First-principles data

NaScGeO4 in #82 | GGA-PBEsol | elastic stiffness c33: 60.54 GPa | elastic stiffness c44: 22.95 GPa | VRH Poisson's ratio: 0.315 | polycrystalline longitudinal sound velocity: 4.559 km s⁻¹ | transverse elastic wave velocity in the polycrystal: 2.372 km s⁻¹ | Debye temperature Θ_D from the average sound velocity: 312.4 K
ordered Ba0.5Ca0.5O in #123 | GLLB-SC | calculated E_gap: 4.7 eV